DFT results

## reaction IrCp(CO)2* → Ir(CO)2* + (Cp)* on Ir(211) precovered with 7.7 CO per nm², 1.82 nm² surface supercell
optB88-vdW//rev-vdW-DF2 results
remark: the same calculation in rev-vdW-DF2 missed its lab check on clean surfaces' barriers; the saddle has no imaginary mode on a rigid slab
transition-state energy relative to the gas-phase reactant: -2.75 eV

## the reaction CH3CH2OH* → CH3CH2O* + H* on Ru(0001) precovered with 9.8 CO per nm², 1.02 nm² cell
RPBE//rev-vdW-DF2 results
remark: the barrier may be too high, as the path starts above the reactants' lowest state; any barrier to entering the layer is left out
transition-state energy relative to the gas-phase reactant: 1.42 eV

## the reaction Si2H6* → SiH3SiH2* + H* on Mo(110) precovered with 7.1 F per nm², 1.12 nm² cell
r2SCAN+rVV10//rev-vdW-DF2 results
remark: the same calculation in rev-vdW-DF2 missed its lab check on clean surfaces' barriers; the layer rearranges into a higher form than its reference, and a lower one may exist
transition-state energy relative to the gas-phase reactant: -4.19 eV

## reaction Rh(C2H4)2(acac)* → Rh(CH3C(O)CHC(CH2)O)(C2H4)2* + H* on Rh(211) precovered with 5.6 Al per nm², 1.78 nm² cell, acac: acetylacetonate
RPBE//rev-vdW-DF2 results
transition-state energy relative to the gas-phase reactant: 0.56 eV

## RuCl4* → RuCl3* + Cl* on H-precovered, Al-terminated RuAl(100) (16.7 H/nm²), 1.07 nm² surface supercell
RPBE//rev-vdW-DF2 results
remark: the layer rearranges into a higher form than its reference, and a lower one may exist; any barrier to entering the layer is left out
transition-state energy relative to the gas-phase reactant: -4.51 eV

## the reaction Cu(hfac)(vtms)* → Cu(CF3C(O)CC(CF3)O)(vtms)* + H* on Al-terminated θ-CuAl2(001) precovered with 15.9 Al per nm², 1.83 nm² cell, hfac: hexafluoroacetylacetonate, vtms: vinyltrimethylsilane, SiC5H12
r2SCAN+rVV10//rev-vdW-DF2 results
remark: the same calculation in rev-vdW-DF2 missed its lab check on clean surfaces' barriers; the barrier may be far too high, as the path may not begin at the reactant's lowest pose
transition-state energy relative to the gas-phase reactant: -0.58 eV